Computed values

Crystal, Space group, Case, Theory, Result
hexagonal Al2Si, "P63/mmc, No. 194", -, DFT (r2SCAN), net magnetization 0.00 μB per atom
PdZnAs, F-43m, -, DFT (r2SCAN), G 6 GPa; elastic modulus 17 GPa
rhombohedral SrHfTaVCo2RuSb4, "R3m, No. 160", temperature: 300, DFT (r2SCAN), "max. principal κ_L (300 K, BTE, r2SCAN) 7.81 W/(m·K); mean κ_lat at 300 K with no phonon–isotope scattering (r2SCAN phonon BTE) 6.44 W/(m·K); four-phonon scattering fraction for heat-carrying modes at 300 K from the Boltzmann transport equation with r2SCAN 3.9 %; κ-weighted median phonon MFP (r2SCAN, BTE, 300 K) 33.8 nm; lattice thermal conductivity κ_a at 300 K from r2SCAN BTE calculations 7.81 W/(m·K); κ_lat,b (300 K, BTE, r2SCAN) 7.81 W/(m·K)"
rhombohedral BiSiSe2, "R-3m, No. 166", -, r2SCAN+rVV10, net magnetization 0.00 μB per atom